[SCAN] Si2CGe [P3m1]: DOS near E_F (about ±0.4 eV) = 0.179 states/eV per atom
[PBEsol] Zr4GeSi7 [C2], on the lattice of Ti4GeSi7: DOS near E_F (about ±0.4 eV) = 0.307 states/eV per atom
[PBEsol] TaSi2CGe2 [P3m1]: DOS near E_F (about ±0.4 eV) = 0.383 states/eV per atom
[PBEsol] Sr3CuFe2O6 [P4/mmm]: DOS near E_F (about ±0.4 eV) = 0.428 states/eV per atom, spin polarization near the Fermi level = -58.44 %, highest spin moment of any atom = 2.487 μB
[LDA] MgCo6Ge6 [P6/mmm], -0.5% biaxial strain in the (10-10) plane: DOS near E_F (about ±0.4 eV) = 0.617 states/eV per atom
[WC] Mn2CoNi [Pmmm], +1.5% biaxial strain in the (100) plane: DOS near E_F (about ±0.4 eV) = 1.319 states/eV per atom, spin polarization near the Fermi level = -10.34 %, highest spin moment of any atom = 2.560 μB
[r²SCAN] Pt4Ni4Pd3Si5 [Pm], +0.75% shear strain between [010] and [001]: DOS near E_F (about ±0.4 eV) = 0.456 states/eV per atom
[LDA] alpha-SnO [P4/nmm], started as P4/nmm: DOS near E_F (about ±0.4 eV) = 0.055 states/eV per atom, G_VRH = 28.52 GPa, Hill Young's modulus E_H = 70.87 GPa, C11 = 101.4 GPa, C12 = 86.32 GPa, C13 = 17.65 GPa
[PW91] AlNb2Mo3Co7 [R3m]: DOS near E_F (about ±0.4 eV) = 1.167 states/eV per atom, spin polarization near the Fermi level = -4.18 %, highest spin moment of any atom = 0.856 μB
[PBEsol] TiTa7Al2C6 [P3m1]: DOS near E_F (about ±0.4 eV) = 0.248 states/eV per atom
[PBE] Zr3Ti4N7 [C2/m], -0.8% uniaxial strain along [001]: DOS near E_F (about ±0.4 eV) = 0.395 states/eV per atom
[vdW-DF-C09] Li4Fe3CoS8 [R-3m]: DOS near E_F (about ±0.4 eV) = 0.568 states/eV per atom, spin polarization near the Fermi level = -77.07 %, highest spin moment of any atom = 0.982 μB
[rev-vdW-DF2] WMo2TaTe8 [Pm]: DOS near E_F (about ±0.4 eV) = 0.380 states/eV per atom
[PBE] TaMo5N6 [C2/m], at 4 GPa: DOS near E_F (about ±0.4 eV) = 0.442 states/eV per atom
[PBEsol] Y3Pd4 [R-3], +4.5% uniaxial strain along [0001], other dimensions held: DOS near E_F (about ±0.4 eV) = 0.533 states/eV per atom, strain energy E_s = 18.05 meV per atom, uniaxial stress σ (positive in tension) = 6.125 GPa
[PW91] Mn3InC [Pm-3m], spins alternating (111) planes: DOS near E_F (about ±0.4 eV) = 0.873 states/eV per atom, highest spin moment of any atom = 1.804 μB
[r²SCAN] Zr3TiN4 [I4/mmm]: DOS near E_F (about ±0.4 eV) = 0.390 states/eV per atom, relative energy E_rel (reference: P4/mmm ordering) = 3.024 meV per atom
[PBE] MnCo [P4/mmm]: DOS near E_F (about ±0.4 eV) = 1.223 states/eV per atom, highest spin moment of any atom = 1.624 μB
[PBE] BaHfAu8Sb4 [C2/m]: DOS near E_F (about ±0.4 eV) = 0.420 states/eV per atom
[PBE] HfVO4 [I4_1md]: DOS near E_F (about ±0.4 eV) = 0.369 states/eV per atom, spin polarization near the Fermi level = 97.62 %, G_VRH = 97.58 GPa, Hill Young's modulus E_H = 252.4 GPa, C11 = 407.5 GPa, C12 = 31.39 GPa
[LDA] AlBN2 [P3m1] (remark: doubtful): DOS near E_F (about ±0.4 eV) = 0.085 states/eV per atom
[LDA] In3B3N5P [P-6m2]: DOS near E_F (about ±0.4 eV) = 0.264 states/eV per atom
[PBE] Ti3AlB2 [P6_3/mmc], on the lattice of Ti3AlC2: DOS near E_F (about ±0.4 eV) = 0.650 states/eV per atom
[r²SCAN+D3(BJ)] Y2Bi2NCl [P3m1]: DOS near E_F (about ±0.4 eV) = 0.514 states/eV per atom